First-principles data

formula	space group	case	theory	E_f [eV per atom]
InGaAlTe4	P-421m	P-4 order with 33% unlike pairs	DFT-PBEsol	-0.25